Within DFT-r2SCAN, Y4CNS2 (P-3m1) is found to have an a-axis length of 3.661 angstrom and a cell parameter along the c axis of 12.77 angstrom.
P replacing C (PC) in TiSiC2 (P-4m2) (6.25% P) was studied in DFT-r2SCAN, where its a-axis length equals 3.213 angstrom, its cell parameter along the c axis equals 4.700 angstrom, its average distance from the dopant site to its 4 nearest neighbors equals 2.289 angstrom and its ΔV/V (per-atom volumes) equals 3.360 %.
Within DFT-r2SCAN, Ga replacing Zn (GaZn) in ZnAlPS (R3m) (1 in 16) is found to have an a-axis length of 3.848 angstrom, a cell parameter along the c axis of 18.76 angstrom and a ΔV/V (per-atom volumes) of 0.070 %.
Within DFT-PBEsol, Cd replacing Co (CdCo) in Heusler NbCo2Al (6.25% Cd) is found to have an a-axis length of 5.939 angstrom, an average distance from the dopant site to its 8 nearest neighbors of 2.671 angstrom and a ΔV/V (per-atom volumes) of 2.478 %.
Within DFT-r2SCAN, Ga replacing Si (GaSi) (site 4 of 5) in Sn7Si5 (Pm) (1 in 10) is found to have an a-axis length of 7.499 angstrom, a unit-cell parameter b of 4.306 angstrom, a cell parameter along the c axis of 10.56 angstrom, an average distance from the dopant site to its 4 nearest neighbors of 2.579 angstrom and a ΔV/V (per-atom volumes) of 0.348 %.
Within DFT-r2SCAN, Al replacing Ge (AlGe) in Ca3PdIn3Ge2 (P31m) (1 in 6) is found to have an a-axis length of 7.356 angstrom, a cell parameter along the c axis of 4.447 angstrom, an average distance from the dopant site to its 9 nearest neighbors of 3.060 angstrom and a ΔV/V (per-atom volumes) of 0.736 %.
Cl replacing Se (ClSe) (next to 3 Cd and 1 Zn) in Cd2ZnSeTe2 (P3m1) (1 in 6) was studied in DFT-r2SCAN, where its a-axis length equals 4.448 angstrom, its cell parameter along the c axis equals 21.81 angstrom, its average distance from the dopant site to its 4 nearest neighbors equals 2.785 angstrom and its ΔV/V (per-atom volumes) equals 1.005 %.
Bi replacing Sn (BiSn) in La3Y2Sn3 (P63/mcm) (1 in 12) was studied in DFT-r2SCAN, where its a-axis length equals 9.324 angstrom, its cell parameter along the c axis equals 6.820 angstrom, its average distance from the dopant site to its 11 nearest neighbors equals 3.513 angstrom and its ΔV/V (per-atom volumes) equals 0.107 %.
Au substituting for Mg in MgLaCuGa2 (I-4m2) (1 in 5) was studied in DFT-r2SCAN, where its a-axis length equals 4.350 angstrom, its cell parameter along the c axis equals 10.72 angstrom, its average distance from the dopant site to its 4 nearest neighbors equals 2.535 angstrom and its ΔV/V (per-atom volumes) equals -0.783 %.
Within DFT-r2SCAN, CdHg4S2Se3 (I-4m2) is found to have an a-axis length of 4.302 angstrom, a cell parameter along the c axis of 30.34 angstrom, a density of 7.191 g/cm3, an average nearest-neighbor distance of 2.622 angstrom and a mean Cd–neighbor distance (4 nearest neighbors) of 2.562 angstrom.
Cl replacing O (ClO) (next to 1 Hf and 2 Sn) in Hf2SnGeO8 (Pmmm) (1 in 24) was studied in DFT-r2SCAN, where its a-axis length equals 3.205 angstrom, its unit-cell parameter b equals 6.597 angstrom, its cell parameter along the c axis equals 6.941 angstrom, its average distance from the dopant site to its 3 nearest neighbors equals 2.412 angstrom and its ΔV/V (per-atom volumes) equals 4.577 %.
Within DFT-r2SCAN, Mo2Si3C5 (Cm) is found to have an a-axis length of 5.696 angstrom, a unit-cell parameter b of 15.28 angstrom and a cell parameter along the c axis of 3.179 angstrom.
Within DFT-r2SCAN, Cd replacing In (CdIn) in InAl3As4 (Pmm2) (1 in 4) is found to have an a-axis length of 4.063 angstrom, a unit-cell parameter b of 8.169 angstrom, a cell parameter along the c axis of 5.808 angstrom, an average distance from the dopant site to its 4 nearest neighbors of 2.615 angstrom and a ΔV/V (per-atom volumes) of -0.134 %.
magnesium monoxide (Ibam) was studied in DFT-r2SCAN, where its a-axis length equals 6.083 angstrom, its unit-cell parameter b equals 21.39 angstrom and its cell parameter along the c axis equals 4.168 angstrom.
Within DFT-r2SCAN, Zn replacing Cd (ZnCd) in Ag2CdSnSTe3 (Cm) (1 in 4) is found to have an a-axis length of 8.700 angstrom, a unit-cell parameter b of 8.905 angstrom, a cell parameter along the c axis of 7.687 angstrom, an average distance from the dopant site to its 4 nearest neighbors of 2.625 angstrom and a ΔV/V (per-atom volumes) of -1.389 %.
Mg replacing Sr (MgSr) (17-fold site) in monoclinic distrontium silicate (1 in 16) was studied in DFT-HSE06, where its a-axis length equals 5.656 angstrom, its unit-cell parameter b equals 7.127 angstrom, its cell parameter along the c axis equals 10.98 angstrom, its mean nearest-neighbor distance dNN of the dopant site equals 1.939 angstrom and its ΔV/V (per-atom volumes) equals -0.633 %.
TaWMo2S8 (Pm) was studied in r2SCAN+D3(BJ), where its a-axis length equals 5.572 angstrom, its unit-cell parameter b equals 3.215 angstrom and its cell parameter along the c axis equals 12.26 angstrom.
Within DFT-r2SCAN, Be substituting for Ge in rutile GeO2 (P42/mnm) (1 in 16) is found to have an a-axis length of 4.406 angstrom, a cell parameter along the c axis of 2.858 angstrom, an average distance from the dopant site to its 6 nearest neighbors of 1.859 angstrom and a ΔV/V (per-atom volumes) of -0.621 %.
Within DFT-r2SCAN, BaCaMn2O5 (P4/mmm) (remark: not the ground state) is found to have an a-axis length of 3.874 angstrom and a cell parameter along the c axis of 7.522 angstrom.
Ta5Nb3W8 (Cmm2) was studied in DFT-r2SCAN, where its a-axis length equals 3.223 angstrom, its unit-cell parameter b equals 4.589 angstrom and its cell parameter along the c axis equals 36.29 angstrom.
Zn replacing In (ZnIn) (next to 2 As and 2 P) in In3Ga3PAs5 (Pm) (1 in 6) was studied in DFT-r2SCAN, where its a-axis length equals 5.813 angstrom, its unit-cell parameter b equals 4.093 angstrom, its cell parameter along the c axis equals 12.36 angstrom, its average distance from the dopant site to its 4 nearest neighbors equals 2.433 angstrom and its ΔV/V (per-atom volumes) equals -2.190 %.
Within DFT-r2SCAN, vanadium replacing Nb (site 1 of 2) in TiNb3Mo4 (Pmmm) (1 in 12) is found to have an a-axis length of 3.196 angstrom, a unit-cell parameter b of 4.511 angstrom, a cell parameter along the c axis of 9.034 angstrom, an average distance from the dopant site to its 8 nearest neighbors of 2.733 angstrom and a ΔV/V (per-atom volumes) of -0.874 %.
Cu2AgZn4 (C2/m) was studied in DFT-r2SCAN, where its a-axis length equals 7.245 angstrom, its unit-cell parameter b equals 4.278 angstrom, its cell parameter along the c axis equals 6.802 angstrom, its density equals 8.452 g/cm3, its average nearest-neighbor distance equals 2.481 angstrom and its mean Cu–neighbor distance (11 nearest neighbors) equals 2.653 angstrom.
Within DFT-PBEsol, Li replacing Zn (LiZn) in SrMg2Zn2Ge2 (R-3m) (1 in 8) is found to have an a-axis length of 4.448 angstrom, a cell parameter along the c axis of 24.97 angstrom, an average distance from the dopant site to its 7 nearest neighbors of 2.794 angstrom and a ΔV/V (per-atom volumes) of 0.369 %.